Calculated properties

Ca$_{2}$CdI$_{6}$ (C2/m), 2D sheet, 2 monolayers by HISS -> calculated E$_{g}$ 4.13 eV
Mg$_{2}$GeSe$_{4}$ (Fd-3m) by PBEsol -> enthalpy of formation -0.72 eV atom⁻¹
Sc$_{2}$In$_{3}$GaN$_{6}$ (C2/m) by r2SCAN+D3(BJ) -> calculated widest gap in the density of states around E$_{F}$ 0.985 eV, calculated highest occupied to lowest unoccupied eigenvalue gap 0.985 eV
HfPtPd$_{2}$ (I4/mmm) by r2SCAN+D3(BJ) -> enthalpy of formation -0.92 eV atom⁻¹
MnCoNi$_{2}$ (P4/mmm) by MEAM (force field) -> C$_{44}$ 94.58 GPa, ν$_{H}$ 0.320
TiMo$_{4}$ (R-3m), (0001) surface plane, slab thickness = 9.1 Å by HSE06 (remark: doubtful: it includes the strain energy of another functional's geometry) -> surface energy per unit area 3.02 J m-2
TiAu$_{4}$ (C2/m), Li-for-Ti substitution, 1 out of 6 by HSE06 -> mean density of states in a window of roughly ±0.4 eV centred on E$_{F}$ 0.238 states/eV per atom
niobium monosulfide (NbS) (P-3m1) by r2SCAN -> a-axis length 3.294 Å, unit cell dimension c 6.632 Å
Hf$_{2}$TiS$_{5}$Se, Sb-for-Hf substitution (next to 6 S) in a sheet, 25% Sb substitution by LAK (remark: doubtful) -> net spin magnetisation per cell 0.333 Bohr magnetons, largest on-site spin moment 0.060 Bohr magnetons
Sr2Au4ZnSi3 (C222), Ge substituting for Si (5-fold site), 1 in 9 by r2SCAN+SOC (remark: doubtful: it includes the strain energy of another functional's geometry) -> energy of substitution -0.01 eV
Hf5Sn3 (P63/mcm), Zr substituting for Hf (8-fold site), 1 in 20 by HSE06 -> energy of substitution -0.33 eV
Ti4SnTe8 (R-3m) by HISS -> calculated highest occupied to lowest unoccupied eigenvalue gap 0.000 eV
NaLiH$_{2}$Se$_{2}$ (Pnn2) by HSE06 -> calculated E$_{g}$ 3.79 eV
CuSn$_{2}$Sb$_{3}$ (Cc), Ga-for-Sn substitution (site 2 of 2), 1 out of 12 by PET-MAD-S 1.6 (machine-learned potential) -> energy of substitution -0.42 eV
LiTaIrAl (F-43m), (110) surface plane, slab thickness = 15.1 Å by HISS (remark: doubtful: it includes the strain energy of another functional's geometry) -> surface energy per unit area 2.81 J m-2
Ba$_{9}$Ga$_{4}$ (I4/m), (101) surface plane, slab thickness = 10.4 Å by optB88-vdW -> work function 2.32 eV